Calculated properties

* tetragonal ScVSi [P4/nmm], (001) surface: r2SCAN work function Φ 2.8 eV